Calculated properties

We ran DFT (PBEsol) on Ge3Si11 (R3m) (-0.5% uniaxial deformation along [0001]) and found that its elastic strain energy is 0.302 meV per atom and its uniaxial stress (+ tensile, − compressive) is -0.911 GPa.
We ran SevenNet-0 (machine-learned potential) on WMoC2 (Pmm2) (-0.8% uniaxial deformation along [010]) and found that its elastic strain energy is 0.691 meV per atom and its uniaxial stress (+ tensile, − compressive) is -2.642 GPa.
We ran PET-OMat-S (machine-learned potential) on full-Heusler NbFe2Al (Fm-3m) (+1.5% (001) biaxial strain) and found that its elastic strain energy is 7.746 meV per atom and its average in-plane normal stress (+ tensile, − compressive) is 6.223 GPa.
We ran DFT (PBEsol) on MnFePtNi (Pmmm) (+3% (010) biaxial strain) (remark: not the ground state; doubtful) and found that its elastic strain energy is 17.20 meV per atom.
We ran SevenNet-l3i5 (machine-learned potential) on a sheet of WMoS4 (-0.5% biaxial strain in its plane) and found that its elastic strain energy is 0.773 meV per atom and its avg. in-plane σ2D (tension > 0) is -0.852 N/m.
When gamma-InSe (R3m) (+1.5% uniaxial deformation along [11-20]) is calculated with PBE+D3(BJ), the elastic strain energy is 1.053 meV per atom and the uniaxial stress (+ tensile, − compressive) is 0.761 GPa.
When rock-salt PbS (+4.5% strain along the [110] axis, no transverse cell relaxation) is calculated with PW91, the elastic strain energy is 14.22 meV per atom and the uniaxial stress (+ tensile, − compressive) is 3.678 GPa.
We ran PET-MAD-S 1.6 (machine-learned potential) on B2 RuAl (Pm-3m) (+0.5% biaxial strain in the (111) plane) and found that its elastic strain energy is 0.808 meV per atom and its average in-plane normal stress (+ tensile, − compressive) is 1.965 GPa.
We ran optB88-vdW on Hg3SeTe2 (P3m1) (-3.6% uniaxial strain along [0001]) and found that its elastic strain energy is 6.233 meV per atom and its uniaxial stress (+ tensile, − compressive) is -1.553 GPa.
When CuAu-ordered InGaSb2 (+2.4% uniaxial deformation along [100]) is calculated with DFT (PBEsol), the elastic strain energy is 3.218 meV per atom and the uniaxial stress (+ tensile, − compressive) is 1.438 GPa.
When RuCoNiSi6 (P3m1) (-1% uniaxial strain along [1-100]) is calculated with SevenNet-l3i5 (machine-learned potential), the elastic strain energy is 0.189 meV per atom and the uniaxial stress (+ tensile, − compressive) is -0.460 GPa.
We ran MACE-MPA-0 (machine-learned potential) on HfSnS4 (Cmmm) (+1.5% biaxial (001) strain at constant perpendicular cell length) and found that its elastic strain energy is 4.347 meV per atom and its average in-plane normal stress (+ tensile, − compressive) is 1.919 GPa.